DFT results

Compound  Symmetry  observed  Theory  Result
C12H10Br3N2Sb  P-1  -  r2SCAN+rVV10  electron density-of-states effective mass 4.0 m0; effective DOS Nc (T = 300 K) 2e+20 cm^-3; energy separation between the two lowest conduction bands 0.11 eV; valence-band hole effective mass 7.6 m0; mh* (DOS) 6.4 m0; effective valence band density of states (300 K) 4e+20 cm^-3
H-type La2Si2O7  P-1  -  r2SCAN  electron density-of-states effective mass 8.1 m0; effective DOS Nc (T = 300 K) 5.8e+20 cm^-3; energy separation between the two lowest conduction bands 0.02 eV; valence-band hole effective mass 18 m0; mh* (DOS) 12 m0; effective valence band density of states (300 K) 1e+21 cm^-3
zinc cadmium thiocyanate  I-4, #82  -  r2SCAN  electron density-of-states effective mass 2.8 m0; effective DOS Nc (T = 300 K) 1.2e+20 cm^-3; energy separation between the two lowest conduction bands 0.74 eV; valence-band hole effective mass 10 m0; mh* (DOS) 12 m0; effective valence band density of states (300 K) 1e+21 cm^-3
Zn2Ge3O8  C2/m, #12  -  r2SCAN  electron density-of-states effective mass 0.29 m0; effective DOS Nc (T = 300 K) 4e+18 cm^-3; energy separation between the two lowest conduction bands 3.69 eV; valence-band hole effective mass 2.0 m0; mh* (DOS) 4.0 m0; effective valence band density of states (300 K) 2e+20 cm^-3
C10H8N6O7  P-1, #2  -  r2SCAN+rVV10  electron density-of-states effective mass 4.9 m0; effective DOS Nc (T = 300 K) 2.7e+20 cm^-3; energy separation between the two lowest conduction bands 0.19 eV; valence-band hole effective mass 2.6 m0; mh* (DOS) 6.2 m0; effective valence band density of states (300 K) 3.9e+20 cm^-3
Li3GdAt6  C2  -  r2SCAN+rVV10  electron density-of-states effective mass 30 m0; effective DOS Nc (T = 300 K) 4.1e+21 cm^-3; energy distance to the next-lowest conduction band with the same spin orientation 0.03 eV; energy offset to the CBM of the other spin channel 0.67 eV; valence-band hole effective mass 1.1 m0; mh* (DOS) 1.6 m0
KHg2PdF8  P-1, #2  -  r2SCAN  electron density-of-states effective mass 10 m0; effective DOS Nc (T = 300 K) 8.1e+20 cm^-3; energy distance to the next-lowest conduction band with the same spin orientation 0.09 eV; mh* (DOS) 21 m0; effective valence band density of states (300 K) 2.3e+21 cm^-3; separation of the two highest valence bands in the VBM spin channel 0.38 eV
BaSm2O4  Pnma, #62  -  r2SCAN  electron density-of-states effective mass 0.74 m0; effective DOS Nc (T = 300 K) 1.6e+19 cm^-3; energy separation between the two lowest conduction bands 0.37 eV; valence-band hole effective mass 4.2 m0; mh* (DOS) 3.7 m0; effective valence band density of states (300 K) 1.8e+20 cm^-3
Tl2Ni2TeO6  C2/m, #12  -  r2SCAN+U  electron density-of-states effective mass 1.0 m0; effective DOS Nc (T = 300 K) 2.6e+19 cm^-3; energy distance to the next-lowest conduction band with the same spin orientation 0.85 eV; valence-band hole effective mass 0.93 m0; mh* (DOS) 1.5 m0; effective valence band density of states (300 K) 4.7e+19 cm^-3
RbTlCoBr4  P21/m  -  r2SCAN+U+rVV10  electron density-of-states effective mass 6.9 m0; effective DOS Nc (T = 300 K) 4.6e+20 cm^-3; energy distance to the next-lowest conduction band with the same spin orientation 0.00 eV; valence-band hole effective mass 7.7 m0; mh* (DOS) 9.5 m0; effective valence band density of states (300 K) 7.4e+20 cm^-3
double perovskite cesium silver indium bromide  Fm-3m, #225  -  r2SCAN+rVV10  electron density-of-states effective mass 0.21 m0; effective DOS Nc (T = 300 K) 2.4e+18 cm^-3; energy separation between the two lowest conduction bands 4.23 eV; valence-band hole effective mass 0.64 m0; mh* (DOS) 4.0 m0; effective valence band density of states (300 K) 2e+20 cm^-3
Na3Ca2SbO6  Fddd, #70  -  r2SCAN  electron density-of-states effective mass 0.43 m0; effective DOS Nc (T = 300 K) 7.2e+18 cm^-3; energy separation between the two lowest conduction bands 1.28 eV; valence-band hole effective mass 4.0 m0; mh* (DOS) 6.7 m0; effective valence band density of states (300 K) 4.3e+20 cm^-3
sodium tetrafluoroaluminate  P21/c, #14  -  r2SCAN  electron density-of-states effective mass 0.57 m0; effective DOS Nc (T = 300 K) 1.1e+19 cm^-3; energy separation between the two lowest conduction bands 4.35 eV; valence-band hole effective mass 4.4 m0; mh* (DOS) 6.4 m0; effective valence band density of states (300 K) 4e+20 cm^-3
3C-silicon carbide  F-43m, #216  hole mass = 0.45 m_e (3C)  r2SCAN  electron density-of-states effective mass 0.67 m0; effective DOS Nc (T = 300 K) 1.4e+19 cm^-3; energy separation between the two lowest conduction bands 3.08 eV; valence-band hole effective mass 0.65 m0; mh* (DOS) 3.3 m0; effective valence band density of states (300 K) 1.5e+20 cm^-3
AgCuPtF6  P42nm, #102  -  r2SCAN  electron density-of-states effective mass 2.2 m0; effective DOS Nc (T = 300 K) 8.4e+19 cm^-3; energy separation between the two lowest conduction bands 0.00 eV; valence-band hole effective mass 10 m0; mh* (DOS) 24 m0; effective valence band density of states (300 K) 2.9e+21 cm^-3
TlSc(SO4)2  C2/m, #12  -  r2SCAN  electron density-of-states effective mass 8.8 m0; effective DOS Nc (T = 300 K) 6.5e+20 cm^-3; energy separation between the two lowest conduction bands 0.10 eV; valence-band hole effective mass 5.2 m0; mh* (DOS) 10 m0; effective valence band density of states (300 K) 7.9e+20 cm^-3